Calculated properties

Within LDA, In3Al3N4P2 (No. 156) is found to have an E_f of -0.5 eV atom⁻¹.
Within MACE-MPA-0 (machine-learned potential), TiSi3O8 (No. 81) is found to have an E_f of -3.0 eV atom⁻¹.
strontium calcium fluoride (Sr2CaF6) (No. 71) (under 5 GPa) was studied in PBE+D4, where its computed band gap Eg equals 7.4 eV.
magnesium hafnium nitride (Mg4HfN4) (No. 215) was studied in r2SCAN+rVV10, where its average electron effective mass equals 0.44 m_0.